DFT results

Compound  Symmetry  System  Method  Remark  (4+/5+) CTL above the VBM [eV]  (4+/5+) CTL below the CBM [eV]
rhombohedral LaAlO3  R-3c  interstitial Ru  r2SCAN with HSE06 band edges  a lower state may be missing; less sure for a partly filled d or f shell; r2SCAN misplaces the host's 4f levels; an unsure finite-size correction; the carriers may be the host's own; a charge may not be stable; the host's gap may be too narrow  0.32  5.00